Computed values

Compound & Case & Method & Remark & Result \\
\hline
bare α-Al2O3(0001) & ligand transfer O* + NbCl5 → O-NbCl4* + Cl*, which hands Cl to a top Al atom (originally bonded to 3 O), 1.37 nm² cell & rev-vdW-DF2//r2SCAN+rVV10 & not checked against measurements & adsorption energy before reaction (negative if bound) -2.72 eV; reaction energy (from the separated reactants to the product) -3.23 eV; reaction energy (from the separated reactants to the product, at the best site found) -3.66 eV \\
amorphous indium gallium zinc oxide with an atomic ratio of In:Ga:Zn = 1:2:1 & O atom (bonded to 3 Ga; 2.50 Å from the defect) at an O vacancy (charge +2; the missing O was bonded to 2 Ga and 1 Zn; nearest metals Zn at 2.2 Å, Ga at 2.3 Å, Ga at 2.3 Å, Ga at 3.0 Å and Ga at 3.2 Å) & HSE06 on r2SCAN geometries & such values missed their lab check; a learned potential made the glass & quadrupole coupling C_Q of ¹⁷O 6.42 MHz \\
excess chlorine atom in a-Ti$_{35}$Si$_{22}$N$_{43}$ & in one cell, at the highest saddle of the easiest endless path, with nearby atoms Ti 2.37, Ti 2.38, N 2.42, N 2.42, Ti 2.44, N 2.49, Ti 2.55 Å away, without zero-point energy & r2SCAN & not checked against measurements; for H in metallic glasses such barriers are mostly above the measured ones; a learned potential made the glass & activation energy of permeation (per atom, from Cl2 gas) 2.96 eV \\
gaseous phenol & C atom (bonded to H and 2 C; the 2nd highest in binding energy of 3 such; one of 2 alike), gas phase, single molecule & r2SCAN ΔSCF on r2SCAN+rVV10 geometries & - & core-level C 1s binding energy (from the vacuum level, calibrated to one measured line) 290.12 eV; core-level C 1s binding-energy shift (relative to C bonded to 4 H in gaseous CH4) -0.72 eV; initial-state part of the C 1s shift (relative to C bonded to 4 H in gaseous CH4) 0.62 eV; final-state (screening) part of the C 1s shift (relative to C bonded to 4 H in gaseous CH4) -1.34 eV \\
a free-standing (110) film of 8 cation layers cut from polar orthorhombic (Pca21) HfO2 & polar axis c, with 3 HCl taken up on each face per 36 Å² cell & one-shot HSE06 on r2SCAN+rVV10 orbitals and geometries & not checked against measurements & surface energy (mean of both faces, relative to the crystal and free HCl at 0 K) -0.2 J/m2; energy relative to the bulk monoclinic (P21/c) phase and free HCl at 0 K 19.2 meV per cation; energy of the crystal that it was cut from relative to the bulk monoclinic (P21/c) phase 71.9 meV per cation; energy change from the bare film (per HCl taken up, negative if favorable) -1.410 eV \\
Pca2₁ ZrO$_2$ with 6.25% Y on cation sites, compensated by vacancies on 1.56% of O sites & 0 GPa, Zr$_{30}$Y$_2$O$_{63}$ quasirandom supercell, single configuration & r2SCAN & not checked against measurements & Hill bulk modulus 201 GPa; Hill shear modulus 97 GPa \\
methylated a-SiO$_2$ (SiOCH model) with 2.8 Si-CH$_3$ and 1.4 OH per nm² & reaction O-H* + HfCp(NMe2)3 → O-Hf(NMe2)3* + CpH (HfCp(NMe2)3 = (cyclopentadienyl)tris(dimethylamido)hafnium), supercell area of 1.45 nm² & HSE06-D3(BJ)//r2SCAN+rVV10 & not checked against measurements; one patch of a glass that a learned potential made; the slab may have a lower form & reaction energy (from the separated reactants to the separated products) -0.91 eV \\
a-InGaZnO$_4$ at a low density of 5.53 g/cm³ & O atom (bonded to 2 In and 1 Ga; 3.21 Å from the defect) at interstitial H (charge +1; as a hydroxyl; nearest metals In at 2.6 Å, In at 2.6 Å, In at 2.7 Å, Ga at 2.8 Å and Ga at 2.8 Å) & HSE06 on r2SCAN geometries & such values missed their lab check; a learned potential made the glass; includes a lasting rearrangement of the glass & quadrupole coupling C_Q of ¹⁷O 5.31 MHz \\
Ni substituting for one Al atom in the first atomic layer of Al-terminated γ-TiAl(110) & Miller indices refer to the four-atom cell & BEEF-vdW on rescaled rev-vdW-DF2 geometries & the same calculation in rev-vdW-DF2 missed its lab check on pure metals & substitution energy (Ni taken from ferromagnetic solid Ni, Al returned to solid Al) 0.25 eV; segregation energy (from the like site 5.5 Å deep, negative if this site is favored) -0.11 eV \\
4H-SiC(0001), with one H on each top Si atom & band of the Si-H stretch of SiH bonded to three C (12 modes per cell), 1.0 nm² cell & PBEsol & - & mean length of the stretching bonds 1.505 Å \\
amorphous In-Ga-Zn oxide (In:Ga:Zn = 4:1:1) & O atom (bonded to 3 In and 1 Ga; 2.94 Å from the defect) at an O vacancy (charge 0; the missing O was bonded to 3 In and 1 Zn; nearest metals In at 1.7 Å, In at 2.1 Å, Zn at 2.3 Å, In at 2.4 Å and Zn at 3.3 Å) & r2SCAN & not checked against measurements; a learned potential made the glass; it may ionize in a larger cell; with the core hole its sign may differ & initial-state O 1s binding-energy shift (relative to its element's mean in the defect-free film) 0.22 eV; initial-state O 1s binding-energy shift (relative to the same atom without the defect) 0.07 eV \\
gas-phase protolytic ligand exchange between MoCl$_5$ and HN(CH$_3$)$_2$ forming Mo(N(CH$_3$)$_2$)Cl$_4$ and HCl & - & PW6B95-D3(BJ)//ωB97X-D3(BJ) & the same calculation in ωB97M-V missed its lab check on activation energies & activation enthalpy at 298 K (from separated reactants, doublet path) 16.1 kJ/mol \\